Calculated properties

When orthorhombic Ga2BN2P in #44 (+2% uniaxial strain along [001], other dimensions held) is calculated with r²SCAN, the theoretical minimum direct energy gap is 1.534 eV.

When rock-salt CaO in Fm-3m is calculated with HSE, the theoretical minimum direct energy gap is 5.747 eV. As measured, it has a smallest direct gap of 6.88 eV (NaCl type, single crystal, 2 K, direct gap at X point).

We ran HISS on Hg2SnSiAs4 in I-4 and found that its theoretical minimum direct energy gap is 0.448 eV and its directionally averaged hole effective mass (harmonic mean) is 0.075 m_e.

When orthorhombic Ga2Se3 is calculated with PBE0, the theoretical minimum direct energy gap is 2.358 eV. In experiments on Ga2Se3 (α, sphalerite, F-43m), the smallest direct gap is 2.1 eV.

We ran LDA on trigonal Zr2Hf3S6Se4 in #156 (at 0.5 GPa) (remark: doubtful: the gap is so narrow that the bands may be crossed or inverted) and found that its theoretical minimum direct energy gap is 0.615 eV.

When rhombohedral Ga2TeS in #160 is calculated with LDA+SOC, the theoretical minimum direct energy gap is 0.422 eV.

When Rb3AuSeS in R3c (on the lattice of K3AuSeS) is calculated with HLE16, the theoretical minimum direct energy gap is 3.482 eV.

We ran HSE on antifluorite Li2O (+1.5% uniaxial strain along [001]) and found that its theoretical minimum direct energy gap is 7.074 eV, its energy difference ΔE with respect to the unstrained lattice is 1.192 meV atom⁻¹ and its axial stress under uniaxial loading (tensile positive) is 3.201 GPa.

When orthorhombic cesium rubidium sodium fluoride (CsRb2NaF4) in #44 is calculated with HSE, the theoretical minimum direct energy gap is 6.880 eV.

We ran rVV10 on SbBr3 in P-1 (at 2 GPa) and found that its theoretical minimum direct energy gap is 1.920 eV.

We ran r2SCAN+rVV10+SOC on orthorhombic Pb4SrSe2S3 in #71 and found that its theoretical minimum direct energy gap is 0.543 eV.

When rhombohedral Ge2S3 in #148 is calculated with mBEEF, the theoretical minimum direct energy gap is 0.762 eV.